First-principles data

| formula | system | theory | remark | solute binding energy at the most stable site relative to a substitutional site in bulk Ru, negative if bound [eV] |
|---|---|---|---|---|
| hcp Ru (21-31) twin boundary, Cu segregant | solute concentration at the boundary of 1 atom/0.93 nm² | GGA-PBEsol | the same calculation in r2SCAN missed its lab check | -0.74 |